Simulation summary

Nb3CrO6 (P1, No. 1) was studied in r²SCAN+U (remark: the magnetic order is undecided), where its magnetic moment per atom equals 0.0 μB/atom.